Calculated properties

LAK on r2SCAN geometries predicts that an O atom (neighbours In at 2.04 Å (which has 5 O), In at 2.24 Å (5 O), In at 2.26 Å (6 O), In at 2.29 Å (7 O); 2.7 Å from the defect) at an O vacancy (charge 0; the missing O was bonded to 4 In; nearest metals In at 1.6 Å, In at 1.8 Å, In at 2.4 Å, In at 2.5 Å and In at 3.7 Å) in In2O3 in the amorphous phase (remark: such values missed their lab check; a learned potential made the glass) has a NQCC C_Q for ¹⁷O of 3.19 MHz and a quadrupolar asymmetry of 0.36.